DFT results

Within r2SCAN+U, spinel CoFe2O4 in Fd-3m is found to have a ρ of 5.16 g/cm3 and a formation energy ΔE_cp relative to the most competing phases of 11 meV per atom. Measurements on it find a density of 5.27 g/cm³ (spinel, X-ray density).

Gd1 Lu3 O6 in Ibca was studied in r2SCAN, where its ρ equals 9.00 g/cm3, its formation energy ΔE_cp relative to the most competing phases equals 9 meV per atom and its cohesive energy per atom equals 7.22 eV/atom.

In31 N32 Si1 in Pm-3m was studied in r2SCANh, where its ρ equals 8.44 g/cm3 and its formation energy ΔE_cp relative to the most competing phases equals 221 meV per atom.

Ge5 Ti6 in Ibam was studied in PBEsol, where its ρ equals 6.33 g/cm3, its formation energy ΔE_cp relative to the most competing phases equals 9 meV per atom and its density of states at the Fermi energy equals 0.90 per eV per atom.